Calculated properties

InAlO3 (R-3), lattice parameters set to GaAlO3 values by SCAN -> theoretical smallest direct gap 4.558 eV
Sc2InAl2N5 (R-3m), at 4 GPa by PET-OMAD-S (machine-learned potential) -> volume 10.1 Å³ per atom
FrRbAg2Te2 (P-3m1) by r2SCAN+SOC -> hole mass (harmonic mean over directions) 0.144 m_e
Cu2CdSnS2TeSe (P1) by DFT (r2SCAN) -> highest zone-centre vibration of the computed cell 314.9 cm⁻¹, energy of mixing from Cu2CdSnS2Se2 and Cu2CdSnS2Te2 in the C2 structure 5.859 meV/atom